Calculations on a Zr atom (in C8H25N4Zr; bonded to 4 N, and to 2 O of the surface) of reacted Zr(NMe2)4 (turned into C8H25N4Zr (with H from the slab, on O)) on am-Al2O3 with a surface OH concentration of 7.2 per nm² (coverage 0.45 per nm²) with HSE06 ΔSCF on r²SCAN+rVV10 geometries (remark: not checked against measurements; one small patch, and a learned potential made the glass; the surface is metastable, as it has a lower form; other products may be lower; less sure for a transition metal in a compound) yield a core-level Zr 3d5/2 binding-energy shift relative to Zr bonded to 4 N in gaseous Zr(NMe2)4 of 0.17 eV.

With HSE06 ΔSCF on r²SCAN+rVV10 geometries, we obtain for a surface Zr atom (bonded to 6 O, and to F of the adsorbate; 1.2 Å below the adsorbate-free surface's top heavy atom) beside intact adsorbed SF6 on bare monoclinic ZrO2(-111) (coverage 0.75 per nm²) (remark: its lab check passed, but had no case like this; less sure for a transition metal in a compound) a zirconium 3d5/2 core-electron binding energy shift (ΔCEBE) from the same level in the substrate of 0.21 eV.